tetragonal ZnAl3 in P4/mmm, no. 123, (110) facet, 6.0 Å thick film; WC; E_vac − E_F 4.50 eV
TiNb7 in I4/mmm, (100) surface, 11.5 Å film; PBEsol; E_vac − E_F 4.62 eV
tetragonal CaPdCuGa2 in I-4m2, no. 119, (100) facet, 4.2 Å thick film; LDA; E_vac − E_F 4.03 eV
LaPdGeN in P4/nmm, (100) surface, 5.9 Å film; r2SCAN+SOC; E_vac − E_F 3.00 eV
ScWO4 in Cmmm, (010) surface, 6.9 Å film; HSE06; E_vac − E_F 4.45 eV
CaIrGa4 in Pmma, (001) surface, 6.9 Å film; HSE06; E_vac − E_F 3.45 eV
tetragonal Ti4Ru5Sn in P4/mmm, no. 123, (101) facet, 9.0 Å thick film; PBEsol; E_vac − E_F 3.80 eV
orthorhombic Sc3As2S in Immm, no. 71, (010) facet, 10.7 Å thick film; PBEsol; E_vac − E_F 3.63 eV
tetragonal Ti3MoCo2 in P4/mmm, no. 123, (101) facet, 11.4 Å thick film; r2SCAN+rVV10; E_vac − E_F 4.23 eV
tetragonal ZrAu in P4/nmm, no. 129, (101) facet, 12.2 Å thick film; r2SCAN+SOC; E_vac − E_F 4.55 eV
tetragonal Ru4RhPt3 in P4mm, no. 99, (110) facet, 9.5 Å thick film; PBEsol; E_vac − E_F 5.28 eV
orthorhombic TaPt2Ni in Pmmn, no. 59, (100) facet, 8.8 Å thick film; PBEsol; E_vac − E_F 5.09 eV
Ni4Au2Si7, (001)-oriented slab, thickness ~8 Å, Pd replacing the outermost Ni atoms; r2SCAN; E_vac − E_F 4.95 eV
orthorhombic SrMgSi in Pnma, no. 62, (100) facet, 3.9 Å thick film; TASK (remark: doubtful); E_vac − E_F 2.72 eV
HfAu5 in C2/m, (100) surface, 13.2 Å film; BEEF-vdW; E_vac − E_F 5.16 eV
MnFeGa in I4mm, (110) surface, 7.3 Å film; HSE06 (remark: doubtful: the result may owe much to the strain of another method's geometry); E_vac − E_F 4.34 eV